1. Ge(111), with one H on each top Ge atom, after replacing 2.4 H per nm² by F, removal of one surface atom as GeF2(g), 1.25 nm² cell: rev-vdW-DF2//r2SCAN+rVV10 (remark: not checked against measurements; an upper bound) E$_{removal}$ (easiest site found, any ligands from the surface) 3.06 eV
2. SiH$_2$Cl$_2$* → SiH$_2$Cl* + Cl* on Ni-precovered, Si-terminated NiSi$_2$(111) (15.6 Ni/nm²), slab area 1.15 × 10⁻¹⁴ cm² per cell: optB88-vdW//rev-vdW-DF2 (remark: the same calculation in rev-vdW-DF2 missed its lab check on clean surfaces' barriers; an adsorbed state may be short-lived; it may split as it lands) activation barrier relative to the adsorbed reactant 0.30 eV
3. bimolecular gas-phase exchange ScBr$_3$ + SiH(CH$_3$)$_3$ → ScHBr$_2$ + SiBr(CH$_3$)$_3$: collision-limit rate theory on ωB97M-V//ωB97X-D3(BJ) (remark: not checked against measurements; no saddle was found, and the real rate may be far lower) base-10 logarithm of an upper bound on the probability of reaction per collision (100 °C, high-pressure limit) -13.6, base-10 logarithm of an upper bound on the probability of reaction per collision (200 °C, high-pressure limit) -10.5, base-10 logarithm of an upper bound on the probability of reaction per collision (300 °C, high-pressure limit) -8.5, base-10 logarithm of an upper bound on the probability of reaction per collision (400 °C, high-pressure limit) -7.0
4. CH$_3$CCH/Ti$_5$Si$_3$(0001) with mixed Si/Ti termination: detailed balance with unit sticking on RPBE//rev-vdW-DF2 (remark: the same calculation in rev-vdW-DF2 missed its lab check on binding energies; the program warned about an electronic state) log10 k$_{des}$(200 °C) in s⁻¹ -15.2, log10 k$_{des}$(300 °C) in s⁻¹ -9.4, log10 k$_{des}$(400 °C) in s⁻¹ -5.3
5. aqueous cleavage of the Si-H bond of Si(OH)3-H by F⁻ with NH4⁺, associative route in 1 M pre-associated etchant with 3 extra explicit solvent waters: LC-ωPBE-D3(BJ)/SMD//B3LYP-D4 (remark: this method missed its lab check) ΔG(separated reactants → reactant complex) at 25 °C 15.1 kJ/mol, G$_{rel}$ of the 1st TS (forming Si–F bond, 25 °C, zero at separated reactants) 39.7 kJ/mol, relative Gibbs energy of the intermediate adduct (25 °C, separated reactants taken as zero) 32.9 kJ/mol, ΔG‡ of TS2 (Si–H scission with H transfer, 25 °C) measured from the separated reactants 82.7 kJ/mol, G(product complex) − G(separated reactants) at 25 °C -59.6 kJ/mol
6. the reaction Al(C2H5)(dmap)* → Al(C2H5)* + dmap* on Al/Cu-terminated η2-CuAl(001) (axes b < c < a), dmap: 1-dimethylamino-2-propoxide: optB88-vdW//rev-vdW-DF2 (remark: this method puts whole depositions too far uphill) reaction energy relative to isolated adsorbed species, without coadsorbate interactions 0.32 eV
7. the aqueous cleavage of the Al-O bond of [Al(OH)3-OSi(OH)3]⁻ (a cluster model of a silicate of Al) by water, 3 further explicit waters, in pure water, hydrolysis: LC-ωPBE-D3(BJ)/SMD//B3LYP-D4 (remark: this method missed its lab check; the change with temperature is unreliable; the metal has fewer neighbors than in many solids, so may react far more easily than its film; the metal may hold too few waters; ωB97M-V's barriers on metals are below measured ones; forms with a further bridge, which can be much lower, were left out) log10 of the reaction rate per bond in 1/s from the Eyring equation for pure water at 80 °C 2.8, log10 of the reaction rate per bond in 1/s from the Eyring equation for pure water at 160 °C 2.9
8. La on Cu's site in amorphous Cu50Ta50, mean over sites: RPBE on r2SCAN geometries (remark: not checked against measurements; a learned potential made the glass; only 2 sites gave a value) substitution energy relative to bulk La and bulk Cu 2.18 eV
9. cubic Y2O3 (space group Ia-3), F on O's site next to F on O's site, charge +1, spin 1/2, about C1 symmetry, nucleus: F with 4 Y at 2.29 to 2.42 Å, part of the defect, 2.42 Å from the atom with the most spin: DD-PBE0 on HSE06 geometries (remark: this charge is never the stable one) ¹⁹F isotropic hyperfine interaction A$_{iso}$ 204 MHz, anisotropic ¹⁹F hyperfine constant b (A∥ = a + 2b) 27.3 MHz, net spin within the atom's Voronoi cell 0.093 electrons
10. a shorted capacitor of polar (Pca21) ZrO2 (001) between O-ended IrO2(100) electrodes, 8 cation planes thick, rutile IrO2 strained to fit the film, single domain, polarization counted from cubic fluorite, polarized from bottom to top, with one O moved from the film's outermost layer into the electrode at the top interface, one per 80 Å², neutral cell: r2SCAN+rVV10 (remark: not checked against measurements; an electrode reconstructed; the film didn't stay uniform, so its phase and any polarization are only the starting ones) relaxed vacancy–Zr nearest-neighbor distance 2.00 Å, relaxed vacancy–O nearest-neighbor distance 2.03 Å, relaxed vacancy–Ir nearest-neighbor distance 1.56 Å, distance from the moved O to the nearest O (after relaxation) 1.36 Å, post-relaxation distance between the moved O and the closest Ir 1.84 Å
11. TeO$_2$ glass, reaction Te-O + NH3 → Te-NH2 + H-O of one molecule with one Te-O bond, with the molecule sitting beside a single 2.12 Å bond picked because its product lies low, unreacted, with 4 O on the attacked Te and 2 Te on the leaving O at 141° to the bond: r2SCAN+rVV10 (remark: a learned potential made the glass; other bonds change too) partial charge of the attacked tellurium from Bader analysis 2.37 e, Bader charge on the leaving O atom -1.16 e, net atomic charge of the molecule's N from Bader analysis -1.27 e, AIM charge on the hydrogen atom being transferred 0.42 e
12. organosilicate glass (SiCOH) with one methyl group to each Si (modelled as Si22C22O33H66), reaction Si-O + CH3OH → Si-OCH3 + H-O of one molecule with one Si-O bond, at one 1.63 Å bond picked for a low transition state, with the attacked Si bonded to 3 O and 1 C, and the leaving O to 2 Si at an angle of 132° to the bond: transition-state theory on r2SCAN+rVV10 (remark: not checked against measurements; the glass is a bond-switching model; the highest of 2 saddles; no tunnelling or back reaction) log₁₀(k$_0$/s⁻¹) at 900 °C, with the zero-point term absorbed into the prefactor k$_0$ 12.0
13. 4H-silicon carbide (space group P6$_3$mc, No. 186), complex of vanadium on the Si site and a C self-interstitial, 4H polytype, charge +1, spin 1, on the quasi-cubic site of Si, about C3v symmetry, nucleus: C with 3 Si at 1.85 to 1.86 Å and 1 V at 1.97 Å, 1.97 Å from the atom with the most spin, mean of 3 alike: r2SCAN on HSE06 geometries (remark: the ground state is unsure; in a test radical the isotropic part was over 25% off the all-electron value) carbon-13 contact hyperfine coupling 3.13 MHz, dipolar part of the ¹³C hyperfine interaction, (A∥ − A$_{iso}$)/2 4.02 MHz
14. polar orthorhombic (Pca21) HfO$_2$ with Be on 3.12% of the cation sites and compensating vacancies on 1.56% of the O sites, epitaxially strained to the (111) plane of the polar phase at +2% biaxial strain, in its own lowest-energy orientation, single Hf$_{31}$BeO$_{63}$ SQS: LDA (remark: not checked against measurements) shortest edge length of the pseudo-cubic unit cell 5.014 Å, b$_{pc}$ (a$_{pc}$ ≤ b$_{pc}$ ≤ c$_{pc}$) 5.034 Å, longest edge of the pseudocubic cell 5.226 Å
15. a free-standing (001) film of 2 cation layers cut from monoclinic (P21/c) Hf0.5Zr0.5O2, Hf and Zr in alternate planes, with 2 × (O replaced by 2 F) on each face per 27 Å² cell: one-shot HSE06 on r2SCAN+rVV10 orbitals and geometries (remark: not checked against measurements; the k-mesh can miss a band edge) higher-vacuum-level-side electron affinity 3.86 eV, electron affinity (EA) on the lower-vacuum-level side 3.80 eV
16. reaction Ni(Me-amd)2* + H* → Ni(Me-amd)* + HMe-amd* on Al-terminated NiAl(100), HMe-amd: N,N'-dimethylacetamidine, Me-amd: N,N'-dimethylacetamidinate: harmonic transition-state theory on optB88-vdW//rev-vdW-DF2 (remark: the same calculation in rev-vdW-DF2 missed its lab check on barriers; a lower path, on which other bonds change too, may exist; the barrier may be far too high, as the path may not begin at the reactant's lowest pose) log10 of the site-normalized forward rate constant in s⁻¹ at unit coverages, 200 °C -5.0, log10 of the site-normalized forward rate constant in s⁻¹ at unit coverages, 300 °C -1.8, log10 of the site-normalized forward rate constant in s⁻¹ at unit coverages, 400 °C 0.4, 300 °C reverse rate constant per site at unit coverages, log10(k/s⁻¹) -5.3
17. indium gallium zinc oxide (space group R3m, No. 160), Al on the In site, ordered model, charge q = 0, n$_{def}$ = 1×10²⁰ cm⁻³: PBEsol (partly with r2SCAN force constants) + T-matrix and Boltzmann transport (remark: the same calculation in r2SCAN missed its lab check; the real, disordered material conducts heat much less well) mean inverse phonon lifetime at 3 THz from the defect mass difference alone 11 ns⁻¹
18. amorphous In-Ga-Zn-O (In:Ga:Zn = 2:1:3), In atom (bonded to 5 O; 3.76 Å from the defect) at interstitial H (charge -1; as H on metal; nearest metals Zn at 1.5 Å, Zn at 1.8 Å, Zn at 1.9 Å, Zn at 2.9 Å and Zn at 3.4 Å): r²SCAN (remark: not checked against measurements; a learned potential made the glass; usually not the lowest form at this charge; includes a lasting rearrangement of the glass; without the cell's charged background, about 0.2 eV higher per unit of positive charge; with the core hole its sign may differ) ΔE$_B$(In 1s, initial state) with respect to the pristine-film In average -0.22 eV, In 1s binding energy shift without final-state effects, relative to the same atom in the absence of the defect -0.12 eV
19. tetragonal (P42/nmc) HfO2 with La on 6.25% of the cation sites and V on 6.25% of the cation sites, stress-free, one quasi-random Hf28La2V2O64 cell: HSE06 on r2SCAN+rVV10 geometries (remark: the same calculation in r2SCAN+rVV10 missed its lab check; the tetragonal cell is distorted, and is tetragonal only on average) energy referenced to the polar Pca21 structure -26.4 meV per formula unit
20. monolayer SiGeSe$_2$ in the SnS structure, Si and Se on top, Ge and Se at the bottom, coherent switching, fixed cell, transition state: r2SCAN+rVV10 (remark: not checked against measurements) shortest Ge–Se bond length for 5-coordinate Ge 2.48 Å, max d(Ge-Se) for CN(Ge) = 5 3.44 Å, shortest Si–Se bond length for 5-coordinate Si 2.38 Å, max d(Si-Se) for CN(Si) = 5 3.37 Å
21. CO on Al/Co-terminated CoAl(110) with 13.2 preadsorbed Al atoms/nm², slab area 0.91 × 10⁻¹⁴ cm² per cell: rev-vdW-DF2 Bader net charge Q$_{ads}$ -2.46 e, Δφ on adsorption -0.03 eV, ω$_{max}$ of the adsorbate (harmonic) 767 1/cm
22. aluminum nitride, Sc-vacancy pair (Sc$_{Al}$–V$_{N}$), charge 0, spin 1/2, about Cs symmetry, nucleus: Al with 3 N at 1.89 to 1.92 Å, 2.99 Å from the atom with the most spin, mean of 2 alike: r2SCAN on HSE06 geometries net spin within the atom's Voronoi cell 0.163 electrons
23. Al$_2$O$_3$/GaN(0001), N atom (bonded to 4 Ga at 1.89 to 1.96 Å; 3.4 Å from the defect's centre; 1.6 Å into the GaN from the interface at the Ga face (0001) of GaN) at an N vacancy with added F (charge 0; 0.4 Å into the GaN from the interface at the Ga face (0001) of GaN) in a stack: HSE06 ΔSCF (remark: atoms' shifts narrowly missed their lab check; one small model of the interface; the glass has partly ordered) N 1s binding energy minus its average over interior sites of the GaN without the defect 0.22 eV
24. bare Ru(0001) surface, ordered monolayer of the carboxylic acid C12H25NO2 (R-COOH → RCOO* + ½ H2, R = 11-aminoundecyl), molecules packed at 4.54 per nm², 2 to a cell: rev-vdW-DF2 (remark: this kind of calculation missed its lab check) adlayer thickness from the outermost atom of the uncoated surface to that of the adsorbates, disregarding hydrogen 14.6 Å
25. rhodium aluminide (space group Pm$\bar{3}$m, No. 221), Sb on the Al site: r²SCAN partial charge on antimony from Bader analysis 0.53 e, Sb magnetic moment 0 Bohr magnetons, V$_{rel}$ 9.0 Å^3, closest Sb-Rh contact 2.61 Å, closest Sb-Al contact 3.04 Å
26. α-alumina, N-vacancy pair (N$_{O}$–V$_{O}$), μ$_{tot}$(q = +2) = 1 μB, μ$_{tot}$(q = +1) = 0 μB, q = +2 in a metastable atomic configuration: DD-r2SCAN + one-dimensional multiphonon theory with HSE06 coupling (remark: such values missed their lab check badly, and real capture can be far faster) σ$_p$ (direct multiphonon, 300 K, q = +1) 1.1e-19 cm²
27. bare TiN(100), N atom (bonded to H and 2 C, and to Ti of the surface) of intact adsorbed HNEtMe, coverage 0.86 per nm²: PBEsol ΔSCF on r2SCAN+rVV10 geometries (remark: not checked against measurements; the hole is probably overscreened in this small cell) core-level N 1s binding-energy shift (relative to N bonded to H and 2 C in gaseous HNEtMe, after adding the adsorbate-free surface's work function) -0.92 eV
28. Ti:Hf$_{0.5}$Zr$_{0.5}$O$_2$ in the non-polar Pbcn phase, 12.5% Ti on cation sites, epitaxially strained to the (111) plane of the polar phase at +2% biaxial strain, in its own lowest-energy orientation, single Hf$_{14}$Zr$_{14}$Ti$_4$O$_{64}$ SQS: r2SCAN+rVV10 O effective coordination number 2.9, mean bond length around O 2.076 Å
29. amorphous In-Zn-O with In:Zn = 1:3, O atom (bonded to 2 In and 2 Zn; 3.14 Å from the defect) at an O vacancy holding one H (charge -1; as H on metal; the missing O was bonded to 1 In and 3 Zn; nearest metals In at 1.5 Å, Zn at 1.8 Å, Zn at 1.9 Å, Zn at 2.2 Å and In at 3.3 Å): r²SCAN (remark: such values missed their lab check; a learned potential made the glass; it may ionize in a larger cell; metals trap two of the electrons, and in HSE06 such forms are almost never as stable as charge +1) electric quadrupole coupling constant C_Q of the O-17 nucleus 1.66 MHz, quadrupolar asymmetry parameter η$_Q$ 0.79
30. amorphous Ga-Zn-O with Ga:Zn = 2:1, Zn atom (bonded to 5 O at 1.93 to 2.28 Å), quenched sample no. 5, free of defects: r²SCAN (remark: such values missed their lab check; a learned potential made the glass; the sign means little, as η is near 1) zinc-67 quadrupolar coupling C_Q -33.4 MHz, quadrupolar asymmetry parameter η$_Q$ 0.97
31. amorphous In-Ga-O with In:Ga = 1:2, O atom (bonded to 2 In and 1 Ga; 2.83 Å from the defect) at interstitial H (charge -1; as H on metal; nearest metals Ga at 1.6 Å, Ga at 2.0 Å, Ga at 2.9 Å, Ga at 3.0 Å and In at 3.1 Å): HSE06 on r2SCAN geometries (remark: such values missed their lab check; a learned potential made the glass; usually not the lowest form at this charge) electric quadrupole coupling constant C_Q of the O-17 nucleus 5.54 MHz
32. gallium phosphide, O-S pair (O$_{P}$–S$_{P}$), charge +1, spin 1/2, about Cs symmetry, nucleus: P with 4 Ga at 2.35 to 2.37 Å, 2.37 Å from the atom with the most spin, mean of 2 alike: PBEsol on HSE06 geometries (remark: this charge is never the stable one) net spin within the atom's Voronoi cell 0.076 electrons